Compound	Space group	System	Functional	Remark	Result
initially bare Al(110), after adsorbing 2.2 I per nm²	-	removal of one surface atom as Al(g), 0.90 nm² cell	RPBE//r²SCAN+rVV10	not checked against measurements; an upper bound	energy cost of removal at the easiest site found, with any ligands abstracted from the surface 3.31 eV
amorphous Al2O3 with 7.2 OH per nm²	-	surface O atom (bonded to H and Al, and to Si of the adsorbate; 0.2 Å below the adsorbate-free surface's top heavy atom) beside intact adsorbed SiH2Cl2, coverage 0.90 per nm²	PBEsol ΔSCF on r²SCAN+rVV10 geometries	its lab check passed, but had no case like this; one small patch, and a learned potential made the glass; the surface is metastable, as it has a lower form; a bond of the surface opens	O 1s binding energy (referenced to the vacuum level of the adsorbate-free surface, calibrated to one measured line) 538.32 eV; O 1s BE shift from the substrate signal 2.28 eV
molybdenum (Mo)	Im-3m	magnesium on a molybdenum site at a coherent twin boundary (CTB) on (112)	PBEsol on r²SCAN geometries	not checked against measurements	ΔE_seg (site adjacent to the fault plane, nearest position, negative = segregation favored) 0.045 eV; minimum segregation energy among sites near the fault, negative if attractive 0.013 eV
Mo(NH3)Cl5* dissociation to MoCl5* + NH3* on β-Mo2N(001) (Mo/N termination)	-	-	RPBE//rev-vdW-DF2	only an estimate, as no saddle converged	reaction barrier measured from the adsorbed reactant 0.67 eV
rhodium aluminide (RhAl)	Pm-3m	substitutional Mg impurity at the Rh site (MgRh)	DFT-r2SCAN	-	relaxation volume V_rel calculated with a supercell of 216 lattice sites 5.9 Å³; separation between the defect atom and its nearest Al neighbour 2.66 Å; net atomic charge of the Mg defect atom from Bader analysis 1.59 e
α-cristobalite SiO2(101) surface with 4.9 single silanol groups per nm²	-	surface O atom (bonded to Si, and to Mo of the adsorbate; 0.1 Å above the adsorbate-free surface's top heavy atom) beside the adsorbed product of the step O-MoOCl3* + NH3 → O-MoOCl2(NH2)* + HCl (earlier: MoOCl4 binds at O-H and loses Cl as HCl), adsorption density 0.61 nm⁻²	r²SCAN+rVV10	the product may have lower forms	oxygen–silicon bond length 1.62 Å; oxygen–molybdenum bond distance to the adsorbate 1.88 Å
amorphous WO3 with an OH density of 4.1 nm⁻², as a model of native W oxide	-	reaction O-H* + SiMe3(NMe2) → O-SiMe3* + HNMe2 (SiMe3(NMe2) = (dimethylamino)trimethylsilane), 1.46 nm² surface unit cell	rev-vdW-DF2//r²SCAN+rVV10	not checked against measurements; one patch of a glass that a learned potential made	reaction energy from the separated reactants to the adsorbed products -0.73 eV; reaction energy including product desorption, relative to the separated reactants -0.67 eV; byproduct desorption energy, E_des 0.05 eV
polar orthorhombic ZrO2 (space group 29) with cation-site Mg at 3.12% and compensating O vacancies on 1.56% of the O sublattice	-	(001) film under -3% biaxial strain, one quasirandom Zr31MgO63 supercell, lowest of the unconstrained polarization-reversal paths found, 32 f.u. reversed	HSE06 on r²SCAN+rVV10 geometries	not checked against measurements; the path passes a structure below both polar states	activation barrier for ferroelectric switching 26.8 meV per formula unit